First-principles data

According to DFT (r2SCAN), vanadium substituting for Mo in MoNbGe4 in C2/m (1 out of 6) has a density of states within about 0.4 eV of the Fermi level of 0.314 states/eV per atom.
At the DFT (r2SCAN) level, the (11-20) surface of iridium trifluoride in R-3c (film 9.9 angstroms in thickness) shows a surface energy of 1.41 J/m².
According to mBEEF, the (001) surface of YZn2Ge2 in Cmcm (4.0 Å film) (remark: doubtful: it includes the strain energy of another functional's geometry) has a surface energy of 0.83 J/m².
At the BEEF-vdW level, Pt substituting for Cu (Pt_Cu) in Sn2Co2CuAg3 in R-3m (1 out of 4) (remark: doubtful) shows a net spin moment of the cell of 4.479 μB.
At the optB88-vdW level, L12 Rh3Ta shows a density of states within about 0.4 eV of the Fermi level of 0.642 states/eV per atom.
According to PET-OMAD-S (machine-learned potential), Sc2GaIn3P6 in C222 has a shear modulus (Hill average) of 18.73 GPa, a Young's modulus (Hill average) of 51.46 GPa, a highest zone-centre vibration of the computed cell of 370.2 cm⁻¹, a Poisson's ratio (Hill average) of 0.373, a longitudinal speed of sound in a polycrystal of 4.882 km/s and a transverse speed of sound in a polycrystal of 2.195 km/s.
According to HSE12s, a film, in (001) orientation, of BiZrSc (~8 Å thick, indexed on the ordered crystal's axes, outermost Sc replaced by Hf) has a theoretical band gap of 0.00 eV.
At the N12 level, the (110) surface of Au5AgZn4 in P4/mmm (8.6 Å film) (remark: doubtful: it includes the strain energy of another functional's geometry) shows a surface energy of 0.95 J/m².
At the DFT-PBEsol level, a (100) film of RbO2 (about 10 Å thick) shows a theoretical band gap of 0.00 eV.
At the PET-OMat-S+D3(BJ) (machine-learned potential) level, a 2D slab of Mo3W2S9Se in Cm (2L) shows a cleavage energy of 0.51 J/m².
According to DFT-PBEsol, the (101) surface of V4FeGe3 in I4/mcm (8.5 Å film) has a surface energy of 1.97 J/m².
At the DFT-PBEsol level, Ni3PdGeSi in P3m1 shows a bulk modulus of 202 GPa.
According to DFT-PBEsol, the (11-20) surface of CoPdNi2 in P-6m2 (6.4 Å film) has a surface energy of 2.29 J/m².
According to DFT-PBEsol, RhLaBN in P4/nmm has an elastic constant C33 of 320.4 GPa, an elastic constant C44 of 66.99 GPa, a Poisson's ratio (Hill average) of 0.320, a longitudinal speed of sound in a polycrystal of 5.886 km/s, a transverse speed of sound in a polycrystal of 3.029 km/s and an elastic Debye temperature of 421.8 K.
At the rev-vdW-DF2 level, a neutral P vacancy (next to 3 Pt) in La2PtPdP2 in P-6m2 (24-atom cell) shows a density of states within about 0.4 eV of the Fermi level of 0.432 states/eV per atom.
At the hybrid DFT (HSE06) level, a 2D slab of WZrPdSe6 (remark: doubtful) shows a work function of 5.72 eV.
At the DFT (r2SCAN) level, a film, in (100) orientation, of PtCo2Rh (ca. 7 Å thick, outermost cobalt exchanged for aluminum) shows a density of states within about 0.2 eV of the Fermi level of 0.732 states/eV per atom, a spin polarisation near the Fermi level of -37.29 % and a largest spin moment on one atom of 1.980 μB.
According to r2SCAN+rVV10, the (100) surface of Cd4HgS4Te in Imm2 (4.2 Å film) has a theoretical band gap of 1.57 eV.
At the HISS level, the (11-20) surface of MnFe2Ni in R-3m (6.1 Å film) (remark: doubtful: it includes the strain energy of another functional's geometry) shows a surface energy of 1.23 J/m².
According to B1WC, Cu substituting for Mg (Cu_Mg) in GaMg2PN4 in Pmn2_1 (25% Cu doping) has a theoretical widest gap near the Fermi level of 1.900 eV, a net spin moment of the cell of 1 μB and a largest spin moment on one atom of 0.540 μB.
According to hybrid DFT (HSE06), Pb substituting for In (Pb_In) (site 1 of 2) in AlGaInSb3 in P3m1 (1 out of 6) has a theoretical widest gap near the Fermi level of 0.298 eV and a theoretical gap between filled and empty levels of 0.000 eV.
At the DFT (LDA) level, neutral antisite Zn on the Mg sublattice (Zn_Mg) in ZnMgS2 in Pna2_1 (supercell of 32 atoms) shows a theoretical widest gap near the Fermi level of 2.445 eV and a theoretical gap between filled and empty levels of 2.445 eV.
At the HSE06+D3(BJ) level, ReMo4S8Se2 in Cm shows a theoretical band gap of 0.00 eV.
According to DFT-PBEsol, the (11-20) surface of RbMgCrF6 in P312 (7.8 Å film) has a net magnetic moment of 0.33 μB per atom.
At the rVV10 level, a 2D slab of SbTeBr in P3m1 (1L nanosheet) shows a hole mass (harmonic mean over directions) of 0.831 m_e.
According to SevenNet-l3i5+D3(BJ) (machine-learned potential), Cs2Br2ClF3 in P3m1 (remark: doubtful: it relaxed to a cell whose proportions differ from the given one's by over 8%) has a volume of 34.2 Å³ per atom.
According to DFT-PBEsol, Ga5InZn2Sr2 in C2 has a volume of 20.9 Å³ per atom.
According to PET-OMAD-S (machine-learned potential), the (010) surface of RuW2HfO8 in Cmm2 (film 6.9 angstroms in thickness) has a surface energy of 1.09 J/m².
At the DFT-PBEsol level, BiIn2Te in Cmcm shows a density of states within about 0.2 eV of the Fermi level of 0.304 states/eV per atom.
According to PET-OMat-S (machine-learned potential), a neutral Si vacancy (V_Si) (site 1 of 4) in H-type lanthanum disilicate (supercell size: 44 atoms, reference: pure elements) has a formation energy of 11.11 eV.
According to DFT-PBEsol, the (010) surface of InZnSr3 in Cmcm (film 10.8 angstroms in thickness) has a mean distance to the nearest neighbour of 3.355 Å, a distance between the film's outermost nuclei of 7.516 Å and a shortest distance between two atoms of 3.331 Å.
At the hybrid DFT (HSE06) level, Pt substituting for Zn (Pt_Zn) in stannite ZnCu2SiTe4 in I-42m (1 out of 4) (remark: doubtful: it includes the strain energy of another functional's geometry) shows a substitution energy of 1.54 eV.